{"compound": "HfO₂/SiO₂/Si(001)", "system": "model's 22 O atoms bonded to two Si in the amorphous SiO2 on the channel's lower face in a stack", "method": "PBEsol on HSE06 geometries", "remark": "atoms' shifts narrowly missed their lab check; one small model of the interface; includes this model's interface dipole", "mean initial-state O 1s binding-energy shift (relative to the mean line inside the amorphous SiO2 on the channel's upper face) [eV]": 0.05, "lowest initial-state O 1s binding-energy shift (relative to the mean line inside the amorphous SiO2 on the channel's upper face) [eV]": -0.59, "highest initial-state O 1s binding-energy shift (relative to the mean line inside the amorphous SiO2 on the channel's upper face) [eV]": 0.71}
{"compound": "amorphous-phase Zr₂Al₂O₇", "system": "reaction Al-O + NH3 → Al-NH2 + H-O of one molecule with one Al-O bond, at one 1.85 Å bond picked for a low transition state, with the attacked Al bonded to 5 O, and the leaving O to 1 Al and 3 Zr at angles of 91°, 101° and 110° to the bond", "method": "PBE0-D3(BJ) on r2SCAN+rVV10 geometries", "remark": "barely checked against measurements; a learned potential made the glass; other bonds change too; probably about 0.2 eV too low, to judge by coupled cluster on molecules; the search is unsure in glasses with a metal; the attacked bond doesn't fully break", "transition-state energy (relative to the free gas and the empty glass) [eV]": 0.99, "activation barrier (from the molecule's lowest state beside the bond) [eV]": 1.41}
{"compound": "gas-phase dissociative ionization e⁻ + SiF2(NHMe) → SiF2 + NHMe⁺ (rearranged) + 2 e⁻", "method": "PBE0-D3(BJ)//ωB97X-D3(BJ)", "remark": "not checked against measurements", "thermochemical threshold energy at 0 K [eV]": 8.46}
{"compound": "monoclinic HfO2", "space_group": "P21/c", "system": "interstitial N next to interstitial N, charge +1, spin 1/2, about C1 symmetry, nucleus: Hf with 7 O at 2.04 to 2.52 Å and 2 N at 2.12 to 2.64 Å, 2.12 Å from the atom with the most spin", "method": "HSE06 hybrid DFT", "remark": "this charge is never the stable one", "net spin on the atom (in its Voronoi cell) [electrons]": 0.013, "net s spin on the atom (in its PAW sphere) [electrons]": 0.001, "net p spin on the atom (in its PAW sphere) [electrons]": 0.002, "net d spin on the atom (in its PAW sphere) [electrons]": 0.012}
{"compound": "(0001) surface of β-Si₃N₄ terminated by OH (6.0 nm⁻²) and NH (6.0 nm⁻²)", "system": "etch step (*N)SiF3 + HF(g) + NH3(g) → *NH + NH3(g) + SiF4(g) (HF breaking the last Si-N back bond, with NH3 as the proton's relay; once the site has reacted with 2 HF), 1.50 nm² cell", "method": "HSE06-D3(BJ)//r2SCAN+rVV10 with a ωB97M-V cluster correction", "remark": "r2SCAN+rVV10 missed its lab check on barriers; the surface is metastable, as it has a lower form", "transition-state energy (relative to the separated reactants) [eV]": -0.13, "reverse barrier (from an intermediate) [eV]": 1.75, "overall barrier (largest rise from any state to a later one, desorption included) [eV]": 1.35}
{"compound": "diamond (C)", "system": "Bi substitutional", "method": "r2SCAN meta-GGA", "distance from the Bi atom to its nearest neighbour, C (charge +1) [Å]": 1.92, "displacement of the Bi atom from the lattice site (charge +1) [Å]": 0.01, "distance from the Bi atom to its nearest neighbour, C (charge 0) [Å]": 1.95, "displacement of the Bi atom from the lattice site (charge 0) [Å]": 0.03, "distance from the Bi atom to its nearest neighbour, C (charge -1) [Å]": 1.98, "displacement of the Bi atom from the lattice site (charge -1) [Å]": 0.08}
{"compound": "amorphous Ta₂O₅ bearing 4.7 OH groups per square nanometer", "system": "surface O atom (bonded to 2 Ta, and to Ti of the adsorbate; 1.7 Å below the adsorbate-free surface's top heavy atom) beside the adsorbed product of the step O-H* + Ti(NMe2)4 → O-Ti(NMe2)3* + HNMe2, coverage 0.79 per nm²", "method": "r2SCAN+rVV10", "remark": "one small patch, and a learned potential made the glass; the surface is metastable, as it has a lower form; the product may have lower forms", "shortest bond length O-Ta [Å]": 2.00, "longest bond length O-Ta [Å]": 2.08, "bond length O-Ti (to the adsorbate) [Å]": 2.08}
{"compound": "Sc-doped wurtzite AlN with Sc on 50% of cation sites", "system": "(0001) film at -3% biaxial strain, one quasi-random Al24Sc24N48 cell, uniform polarization reversal through the layered hexagonal structure", "method": "r2SCAN meta-GGA", "remark": "not checked against measurements", "switching barrier [meV per formula unit]": 284.7, "energy of the reversed state relative to the start, with the dopants left in place [meV per formula unit]": 2.4}
{"compound": "amorphous mixed oxide of indium, gallium and zinc in the atomic proportions 1:1:2", "system": "Ga atom (bonded to 4 O; 3.40 Å from the defect) at an O vacancy (charge +2; the missing O was bonded to 1 In, 1 Ga and 2 Zn; nearest metals Zn at 2.4 Å, Zn at 2.4 Å, Ga at 2.6 Å, Zn at 3.3 Å and Ga at 3.4 Å)", "method": "r2SCAN meta-GGA", "remark": "such values missed their lab check; a learned potential made the glass; includes a lasting rearrangement of the glass", "quadrupole coupling C_Q of ⁷¹Ga [MHz]": 36.1, "field-gradient asymmetry η": 0.16}
{"compound": "gas-phase reaction Ti(NMe2)4 + NH3 → Ti(NH2)(NMe2)3 + HNMe2", "method": "PBE0-D3(BJ)", "remark": "not checked against measurements", "reaction enthalpy at 298 K [kJ/mol]": 13.7, "reaction entropy at 298 K and 1 bar [J/(mol K)]": 37}
{"compound": "amorphous InGaZnO4 of low density (5.24 g/cm³)", "system": "O atom (bonded to 1 In and 3 Zn; 3.61 Å from the defect) at interstitial H (charge -1; as a hydroxyl; nearest metals Ga at 2.4 Å, Zn at 2.5 Å, Ga at 3.1 Å, Ga at 3.6 Å and Zn at 3.6 Å)", "method": "HSE06 on r2SCAN geometries", "remark": "such values missed their lab check; a learned potential made the glass; it may ionize in a larger cell; metals trap two of the electrons, and in HSE06 such forms are almost never as stable as charge +1; includes a lasting rearrangement of the glass", "quadrupole coupling C_Q of ¹⁷O [MHz]": -3.45}
{"compound": "fluorinated bixbyite Y₂O₃(111) at a bridging F coverage of 3.1 nm⁻²", "system": "surface Y atom (bonded to 4 O and 2 F; 1.0 Å below the surface's top heavy atom; one of 3 alike)", "method": "r2SCAN ΔSCF on r2SCAN+rVV10 geometries", "remark": "its lab check passed, but had no case like this; its calibration, in a metal, may not carry over; less sure for a transition metal in a compound", "core-level Y 3d5/2 binding energy (from the vacuum level, calibrated to one measured line) [eV]": 161.66}
{"compound": "reaction NiCp2(g) + 2 SiH4(g) → NiSi2(s) + 1/2 CpH(g) + 15/4 C2H4(g)", "method": "ωB97M(2) with measured sublimation enthalpies and rev-vdW-DF2's formation energy of the solid", "remark": "the same calculation in ωB97M-V missed its lab check", "reaction enthalpy at 298 K [eV]": -1.29}
{"compound": "cyclopentadienyl formation on W(110) via cyclo[CH(O)CHCHCHCH]* → C5H5* + O*", "method": "rev-vdW-DF2", "remark": "this method missed its lab check", "activation barrier from the adsorbed reactant [eV]": 0.25}
{"compound": "dehydrated amorphous SiO₂ with 1.4 free OH groups per nm² and strained, exposed Si atoms", "system": "reaction RuO4 → RuO3* + O* (opening one of the surface's Si-O bonds), 1.45 nm² cell", "method": "rev-vdW-DF2//r2SCAN+rVV10", "remark": "r2SCAN+rVV10 missed its lab check on barriers; a higher saddle may lie on the way; an unconfirmed saddle; one patch of a glass that a learned potential made; the slab has a lower form", "activation barrier (from the adsorbed state) [eV]": 0.69, "transition-state energy (relative to the separated reactants) [eV]": 0.05}
{"compound": "gaseous CH3", "system": "name: methyl radical", "method": "ωB97X-D3(BJ)", "zero-point energy [eV]": 0.813}
{"compound": "isolated system of one neutral chlorine atom and one neutral gold atom", "system": "lowest electronic state found, relative to the separate atoms", "method": "scalar-relativistic LDA", "remark": "not checked against measurements", "interaction energy (0.3 Å apart) [eV]": 7806.1, "interaction energy (0.35 Å apart) [eV]": 5247.0, "interaction energy (0.4 Å apart) [eV]": 3637.6, "interaction energy (0.45 Å apart) [eV]": 2573.9, "interaction energy (0.5 Å apart) [eV]": 1862.8, "interaction energy (0.6 Å apart) [eV]": 1042.0}
{"compound": "CoH(PF₃)₃ adsorbed on the Co/Si-terminated CoSi(100) surface", "method": "rev-vdW-DF2", "remark": "this method missed its lab check", "formation energy (against Co(s), HF(g), PH3(g) and H2(g)) [eV]": -7.73}
{"compound": "substitutional nitrogen impurity (N_O) in an amorphous oxide of In and Zn in the atomic ratio 5:1", "system": "at an O site originally bonded to In at 2.08 Å, In at 2.13 Å, In at 2.17 Å, In at 2.27 Å, Fermi level at the conduction band minimum, against ½N2 and ½O2", "method": "DD-PBE0", "remark": "a learned potential made the glass; not checked against measurements, and a related check on crystals missed; a single hole may be bound too weakly; one site in one model", "formation energy (charge 0) [eV]": 5.07}
{"compound": "one Mo atom on free-standing pristine graphene, at 4% biaxial tension", "method": "HSE06+rVV10 on r2SCAN+rVV10 geometries", "remark": "not checked against measurements; assumes that the spin changes freely", "barrier to pass through the sheet from where it lands [eV]": 5.21}
{"compound": "P21/c HfO₂ with 18.8% of the cations replaced by La, charge-balanced by O vacancies at 4.69% site concentration", "system": "stress-free, one quasi-random Hf26La6O61 cell", "method": "DFT-LDA", "mean static permittivity (at fixed strain)": 19.0, "lowest principal static permittivity (at fixed strain)": 16.8, "middle principal static permittivity (at fixed strain)": 19.1, "highest principal static permittivity (at fixed strain)": 20.9}
{"compound": "0.5 ML O(3-fold hollow)/Mo(110)-(2×1)", "system": "Cl atom (bonded to Al) of intact adsorbed AlCl3, coverage 0.89 per nm²", "method": "PBEsol ΔSCF on r2SCAN+rVV10 geometries", "remark": "not checked against measurements; at best metastable, as a reacted form is lower", "core-level Cl 2p3/2 binding-energy shift (relative to Cl bonded to Al in gaseous AlCl3, after adding the adsorbate-free surface's work function) [eV]": -1.88}
{"compound": "the gas-phase reaction [InMe2F]2 → 2 InMe2F", "method": "ωB97M-V//PBE0-D3(BJ)", "dissociation enthalpy at 298 K [kJ/mol]": 193.3, "Gibbs energy of reaction at 298 K and 1 bar [kJ/mol]": 141, "Gibbs energy of reaction at 500 K and 1 bar [kJ/mol]": 104, "Gibbs energy of reaction at 700 K and 1 bar [kJ/mol]": 67}
{"compound": "Si monovacancy near the interface between Si₄O₅N₂ and Si(001)", "system": "1.8 Å into the Si from interface 2, at a site bonded to 4 Si, Fermi level at the VBM of Si, against Si", "method": "HSE06 hybrid DFT", "remark": "one site in one model; not checked against measurements", "formation energy (charge +2) [eV]": 3.57}
{"compound": "amorphous In-Ga-Zn oxide (In:Ga:Zn = 2:2:1)", "system": "Ga atom (bonded to 4 O at 1.83 to 1.93 Å), defect-free, quenched sample 2", "method": "LAK on r2SCAN geometries", "remark": "such values missed their lab check; a learned potential made the glass", "quadrupole coupling C_Q of ⁷¹Ga [MHz]": 17.0}
{"compound": "ZnFCl → ZnF + Cl (gas phase)", "method": "r2SCAN-D4//ωB97X-D3(BJ)", "remark": "not checked against measurements", "bond dissociation energy at 0 K [eV]": 4.35}
{"compound": "Ru(0001) (clean surface)", "system": "reaction [C2F3O2]* + Ru(tmm)(CO)3 → [C2F3O2]Ru(tmm)(CO)2* + CO (Ru(tmm)(CO)3 = tricarbonyl(trimethylenemethane)ruthenium) at a full inhibitor layer of CF3COOH (bound by CF3COOH → C2O2F3* + ½ H2; 6.3 per nm²), 1.57 nm² cell", "method": "rev-vdW-DF2//r2SCAN+rVV10", "remark": "not checked against measurements; a higher saddle may lie on the way; a spectator ligand has slipped on or left its metal", "transition-state energy (relative to the separated reactants) [eV]": 3.05, "activation barrier (from the adsorbed state) [eV]": 3.32}
{"compound": "B3 AlAs", "system": "Ni interstitial", "method": "HSE06 hybrid DFT", "remark": "a lower state may be missing; this method missed its lab check on levels", "zero phonon line (electron capture at charge +1) [eV]": 1.13, "relaxation energy (electron capture at charge +1) [eV]": 0.38, "mean phonon energy (electron capture at charge +1) [meV]": 28, "lower bound on the Huang Rhys factor (electron capture at charge +1)": 13.3, "classical barrier to nonradiative capture (electron capture at charge +1) [eV]": 0.38, "emission peak if radiative (electron capture at charge +1) [eV]": 0.76}
{"compound": "hydroxylated m-ZrO₂(-111) with 4.5 × 10¹⁴ bridging OH/cm²", "system": "reaction O-H* + Ru(EtCp)(NC4H4) → O-Ru(NC4H4)* + EtCpH (Ru(EtCp)(NC4H4) = (ethylcyclopentadienyl)(pyrrolyl)ruthenium), 1.33 nm² cell, gas at 10 Pa", "method": "transition-state theory on rev-vdW-DF2//r2SCAN+rVV10", "remark": "this method missed its lab check on sticking probabilities; a higher saddle may lie on the way; with estimated vibrations", "log10 of the rate constant of the reaction from the adsorbed state in s⁻¹ (250 °C)": -3.3}
{"compound": "Mg/O co-substituted wurtzite GaN (8.33% of cation sites Mg, 8.33% of anion sites O)", "system": "stress-free, one quasi-random Ga44Mg4N44O4 cell, lowest unconstrained path found for polarization reversal in 48 formula units", "method": "r2SCAN+rVV10", "remark": "not checked against measurements", "switching barrier [meV per formula unit]": 108.4}
{"compound": "an O vacancy near the interface of amorphous Al2O3 on β-Ga2O3(-201)", "system": "0.8 Å into the β-Ga2O3 from interface 2, at a site bonded to 3 Ga", "method": "r2SCAN meta-GGA", "remark": "one site in one model; a metastable level in HSE06; the same calculation in HSE06 missed its lab check", "transition level above valence band of β-Ga2O3 (+1/0) [eV]": 1.82}
{"compound": "reaction Ir(CH3C(O)CC(CH3)O)(acac)2* → Ir(acac)2* + CH3C(O)CC(CH3)O* on Ir(111)", "system": "acac: acetylacetonate", "method": "harmonic transition-state theory on r2SCAN+rVV10//rev-vdW-DF2", "remark": "the same calculation in rev-vdW-DF2 missed its lab check on barriers", "log10 of the forward rate constant in s⁻¹ (200 °C)": 5.4, "log10 of the forward rate constant in s⁻¹ (300 °C)": 6.8, "log10 of the forward rate constant in s⁻¹ (400 °C)": 7.8, "log10 of the backward rate constant in s⁻¹ (300 °C, per site at unit coverages)": 1.6}